Simulation summary

| compound | symmetry | system | functional | remark | result |
|---|---|---|---|---|---|
| InAl$_{2}$P$_{3}$ | I$\bar{4}$m2 | +2% biaxial strain parallel to (001) | MS-B86bl | - | volume 22.9 Å³/atom |
| CsKPdCl$_{4}$ | Pmmm | +3% biaxial strain parallel to (001) | PET-MAD-S 1.6 (machine-learned potential) | - | volume 34.5 Å³/atom |
| AsSe$_{2}$ | C2/m | - | DD-PBE0 | - | calculated smallest direct gap 1.321 eV |
| Cd$_{5}$SSe$_{4}$ | R3m | - | PET-OMAD-S (machine-learned potential) | - | volume 27.4 Å³/atom |
| YAuIn5 | P4/mmm | - | PET-OMAD-S (machine-learned potential) | - | elastic constant C44 13.60 GPa; Poisson's ratio (Hill average) 0.393; longitudinal speed of sound in a polycrystal 3.087 km/s; transverse speed of sound in a polycrystal 1.298 km/s; elastic Debye temperature 152.0 K |
| Al$_{5}$P$_{2}$As$_{3}$ | Cm | at 6 GPa | r²SCAN | without LO-TO splitting | top optical phonon 466 cm-1 |
| BaScGeF | P4/nmm | - | HSE06 | - | bulk modulus 42 GPa |
| NbTiSi | Fmmm | - | PET-OMat-S (machine-learned potential) | without LO-TO splitting | top optical phonon 415 cm-1 |
| TaIr5 | C2/m | - | GGA-PBEsol | - | lowest optical phonon at the zone centre (negative if imaginary) 116.5 cm⁻¹ |
| Sc$_{2}$S$_{3}$ | R$\bar{3}$ | - | GGA-PBEsol | - | volume 21.1 Å³/atom |
| CdZn$_{4}$S$_{4}$Se | I$\bar{4}$m2 | - | LDA | - | volume 20.4 Å³/atom |
| CaCu$_{2}$Zn$_{2}$B | P4/mmm | - | GGA-PBEsol | - | bulk modulus 98 GPa |
| YGa$_{3}$N$_{4}$ | R3m | - | DD-RSH-CAM | - | calculated band gap 2.75 eV |
| RhCu$_{2}$Al | P4/mmm | - | vdW-DF | without LO-TO splitting | top optical phonon 272 cm-1 |
| VAu | P2$_{1}$/m | - | BEEF-vdW | - | volume 16.1 Å³/atom |
| Ba$_{2}$SnPbO$_{6}$ | Fm$\bar{3}$m | - | SevenNet-l3i5 (machine-learned potential) | - | energy of formation -1.93 eV/atom |
| LaNb$_{2}$Al$_{4}$ | I4/mmm | - | HISS+SOC | - | density of states within about 0.2 eV of the Fermi level 0.504 states/eV per atom |
| Bi2Ti4O11 | C2/m | -0.5% uniaxial strain along [010] | r²SCAN | - | energy relative to the unstrained cell 0.239 meV/atom; uniaxial stress, positive in tension -1.251 GPa |
| La$_{2}$Au$_{2}$SbP | P3m1 | - | r²SCAN | - | density of states within about 0.2 eV of the Fermi level 0.342 states/eV per atom |
| Mg$_{2}$CdZnSe$_{2}$S$_{2}$ | Cm | - | vdW-DF3-opt1 | - | energy of formation -1.05 eV/atom |
| BeZn$_{3}$Se$_{2}$STe | Cm | - | PBEsol+D3 | - | calculated band gap 1.33 eV |
| ZrAuAl | F$\bar{4}$3m | - | r²SCAN | - | calculated smallest direct gap 0.737 eV |
| Ag$_{2}$ZnGeTe$_{4}$ | I$\bar{4}$2m | - | LDA | without LO-TO splitting | top optical phonon 219 cm-1 |
| AuInTe$_{4}$ | C2/m | - | MS-B86bl | - | density of states within about 0.2 eV of the Fermi level 0.453 states/eV per atom |